First-principles data

ordered CsPbCl₂.₅Br₀.₅ [Cmmm, No. 65]
functional: PET-OMat-S (machine-learned potential)
frequency of the lowest Γ-point optical mode (negative values denote imaginary frequencies): -36.41 cm-1

Ba2PbSb2 [Cmc21]
functional: PET-OMat-S (machine-learned potential)
frequency of the lowest Γ-point optical mode (negative values denote imaginary frequencies): 34.70 cm-1

β-MoSi2 [P6222]
functional: DFT (PBEsol)
frequency of the lowest Γ-point optical mode (negative values denote imaginary frequencies): 192.7 cm-1

AuPZr₂O₆ [P4/mmm, No. 123]
functional: MACE-MPA-0 (machine-learned potential)
frequency of the lowest Γ-point optical mode (negative values denote imaginary frequencies): -417.2 cm-1

ordered Zn₀.₅Cd₀.₅O [P4/mmm, No. 123], biaxially strained by +3.6% in the (100) plane
functional: DFT (PBEsol)
frequency of the lowest Γ-point optical mode (negative values denote imaginary frequencies): -169.2 cm-1

ZrWN [Cm, No. 8]
functional: PET-MAD-S 1.6 (machine-learned potential)
frequency of the lowest Γ-point optical mode (negative values denote imaginary frequencies): 90.35 cm-1

Y₂InN₃ [P-3m1, No. 164], at 10 GPa
functional: PBE+D3(BJ)-ATM
frequency of the lowest Γ-point optical mode (negative values denote imaginary frequencies): 110.9 cm-1
mean clamped-ion dielectric constant: 8.873

zircon-type yttrium phosphate, fixed LuPO₄ cell
functional: DFT (PBEsol)
frequency of the lowest Γ-point optical mode (negative values denote imaginary frequencies): 85.32 cm-1
mean clamped-ion dielectric constant: 3.370
mean long-wavelength refractive index: 1.836
birefringence (ne − no): 0.102
experiment: unstrained YPO4 (I41/amd): refractive index = 1.72; unstrained YPO4 (xenotime, I41/amd): size of the birefringence = 0.095 (at 589 nm)

Hf₃Zr₄Si [Pmm2, No. 25]
functional: MACE-MPA-0 (machine-learned potential)
frequency of the lowest Γ-point optical mode (negative values denote imaginary frequencies): 21.21 cm-1

titanium orthosilicate (TiSiO₄) [Cmmm, No. 65], +4.5% uniaxial deformation along [001], cell otherwise fixed
functional: DFT (PBEsol)
frequency of the lowest Γ-point optical mode (negative values denote imaginary frequencies): -98.65 cm-1

ordered Sn₀.₃₇₅Si₀.₆₂₅ [R3m, No. 160]
functional: PET-MAD-S 1.6 (machine-learned potential)
frequency of the lowest Γ-point optical mode (negative values denote imaginary frequencies): 47.49 cm-1

CdHgZnSe3 [Imm2]
functional: Stillinger-Weber (force field)
frequency of the lowest Γ-point optical mode (negative values denote imaginary frequencies): 60.19 cm-1

hexagonal boron nitride, +3% axial strain in the [11-20] direction
functional: rev-vdW-DF2
frequency of the lowest Γ-point optical mode (negative values denote imaginary frequencies): 35.70 cm-1

CdAl₂GeO₆ [R3, No. 146]
functional: SevenNet-l3i5 (machine-learned potential)
frequency of the lowest Γ-point optical mode (negative values denote imaginary frequencies): 114.8 cm-1

Cs₃NbO₈ [I-42m, No. 121]
functional: vdW-DF-cx
frequency of the lowest Γ-point optical mode (negative values denote imaginary frequencies): 38.37 cm-1

tungsten trioxide (WO₃) [Pm-3m, No. 221], biaxially strained by +0.8% in the (001) plane
functional: PET-OMat-S (machine-learned potential)
frequency of the lowest Γ-point optical mode (negative values denote imaginary frequencies): -82.21 cm-1

RbInZr2O6 [I-42m]
functional: revPBE
frequency of the lowest Γ-point optical mode (negative values denote imaginary frequencies): -133.1 cm-1

ceria (CeO₂), biaxially strained by +1% in the (111) plane
functional: DFT (PBEsol)
frequency of the lowest Γ-point optical mode (negative values denote imaginary frequencies): 268.9 cm-1
mean clamped-ion dielectric constant: 7.843
mean long-wavelength refractive index: 2.801
birefringence (ne − no): 0.044
experiment: unstrained CeO2 (Fm-3m): refractive index = 2.1 (infrared); unstrained CeO2 (fluorite, Fm-3m): electronic permittivity = 5.31

CdSTe4 [Pmn21]
functional: MACE-MPA-0 (machine-learned potential)
frequency of the lowest Γ-point optical mode (negative values denote imaginary frequencies): -39.13 cm-1

NiPbC [F-43m]
functional: DFT (PBE)
frequency of the lowest Γ-point optical mode (negative values denote imaginary frequencies): -182.2 cm-1

ordered GaP₀.₇₅Sb₀.₂₅ [R3m, No. 160]
functional: PET-OMAD-S (machine-learned potential)
frequency of the lowest Γ-point optical mode (negative values denote imaginary frequencies): 45.43 cm-1

tungsten diselenide (WSe₂), 2D sheet, under an in-plane biaxial strain of +4%
functional: optB86b-vdW
frequency of the lowest Γ-point optical mode (negative values denote imaginary frequencies): 163.8 cm-1

ordered Si₀.₅Ge₀.₅ [Ama2, No. 40]
functional: DFT-LDA
frequency of the lowest Γ-point optical mode (negative values denote imaginary frequencies): 65.43 cm-1

L12 PdCu₃
functional: PET-OMAD-S (machine-learned potential)
frequency of the lowest Γ-point optical mode (negative values denote imaginary frequencies): 147.3 cm-1

SnSi₂Ge₃ [Imm2, No. 44], +1% uniaxial deformation along [001], cell otherwise fixed
functional: DFT (r2SCAN)
frequency of the lowest Γ-point optical mode (negative values denote imaginary frequencies): 73.21 cm-1

W₃Re [Immm, No. 71], +3% axial strain in the [001] direction
functional: MACE-MPA-0 (machine-learned potential)
frequency of the lowest Γ-point optical mode (negative values denote imaginary frequencies): 92.60 cm-1

Sr3Nb2SnO9 [P4/mmm]
functional: MACE-MPA-0 (machine-learned potential)
frequency of the lowest Γ-point optical mode (negative values denote imaginary frequencies): 10.28 cm-1

ZrTi₂ [P6/mmm, No. 191]
functional: DFT (PBEsol)
frequency of the lowest Γ-point optical mode (negative values denote imaginary frequencies): 99.41 cm-1

Sr₂TiNbO₆ [P4/mmm, No. 123]
functional: MACE-MPA-0 (machine-learned potential)
frequency of the lowest Γ-point optical mode (negative values denote imaginary frequencies): 72.74 cm-1

ordered In₀.₅Ga₀.₅N [P3m1, No. 156]
functional: SevenNet-l3i5 (machine-learned potential)
frequency of the lowest Γ-point optical mode (negative values denote imaginary frequencies): 108.9 cm-1

ordered Ga₀.₇₅Al₀.₂₅As [Amm2, No. 38], at 2 GPa
functional: DFT (PBE)
frequency of the lowest Γ-point optical mode (negative values denote imaginary frequencies): 56.02 cm-1

Ta₃Ag [Pm-3m, No. 221]
functional: DFT (PBE)
frequency of the lowest Γ-point optical mode (negative values denote imaginary frequencies): 111.0 cm-1